DFT results

formula, space group, case, method, remark, result, experiment
Sc4Ge2Sb, I-42d, "Al substituting for Ge, 1 in 8", r²SCAN, -, electronic density of states near the Fermi level (within about 0.4 eV) 0.708 states/eV per atom, -
GaIn5PSb5, No. 8, "point defect Mg(In) (site 1 of 5), 1 of 15 replaced", HSE06, -, substitution energy 0.22 eV, -
Al2Se3, Imm2, "(110) surface, 10.9 Å film", GW (G0W0 from r2SCAN), -, calculated direct band gap 3.956 eV, "bulk Al2Se3 (wurtzite, P63mc): band gap = 3.1 eV (298 K)"
AuAg, P-6m2, "(11-20) surface, 7.1 Å film", PBEsol, -, work function φ 4.80 eV, -
Sc-Cu-Ag-Al compound Sc2CuAg3Al6, No. 187, -, OFR2, -, electronic density of states near the Fermi level (within about 0.4 eV) 0.312 states/eV per atom, -
platinum boride (Pt2B), No. 194, "point defect Ti(Pt), 1 of 16 replaced", AM05, doubtful: it includes the strain energy of another functional's geometry, substitution energy -1.10 eV, -
ZrGe2O6, No. 15, "point defect Y(Zr), 1 of 4 replaced", PBEsol, -, net spin magnetisation per cell 1 μB; maximum spin magnetic moment on a single atom 0.175 μB, -
Ti6CSb2, P-62m, "Si substituting for C, 1 in 6", r²SCAN, -, substitution energy -1.16 eV, -
zirconium nickel germanide (ZrNiGe2), No. 129, "point defect Va(Zr)[0], 32-site supercell", HSE12s, -, electronic density of states near the Fermi level (within about 0.4 eV) 0.461 states/eV per atom, -
HfSiO4, No. 141, "point defect Zn(Si), 1 of 8 replaced", HSE06, -, calculated widest band gap in the vicinity of the Fermi level 6.167 eV; calculated HOMO-LUMO energy gap ΔEHL 0.765 eV; net spin magnetisation per cell 2 μB; maximum spin magnetic moment on a single atom 0.357 μB, undoped HfSiO4 (amorphous): band gap = 6.0 eV
Ti-Ni compound Ti5Ni3, No. 123, "(110) slab, 8.4 Å thin film", LDA, doubtful: it includes the strain energy of another functional's geometry, surface energy per unit area 2.17 J/m^2, -
trigonal Ti2C, No. 166, "point defect P(C), 1 of 12 replaced", optPBE-vdW, -, electronic density of states near the Fermi level (within about 0.4 eV) 0.696 states/eV per atom, -
ordered Mg0.5Zn0.5Se (010), No. 26, 21.3 Å thin film, WC, -, calculated band gap 1.87 eV, -
cesium iron fluoride (CsFeF3), No. 221, "point defect Va(Cs)[0], 35-site supercell", PBEsol, -, electronic density of states near the Fermi level (within about 0.4 eV) 0.659 states/eV per atom; near-EF spin polarization -100 %; net spin magnetisation per cell 29 μB; maximum spin magnetic moment on a single atom 3.677 μB, -
Pd4Cu5, Immm, "(010) surface, 8.0 Å film", HISS, -, calculated band gap 0.00 eV, -
Sr-Pd-Zn compound Sr2PdZn5, No. 11, "point defect Ni(Zn) (3-fold site), 1 of 20 replaced", r²SCAN, -, electronic density of states near the Fermi level (within about 0.4 eV) 0.463 states/eV per atom, -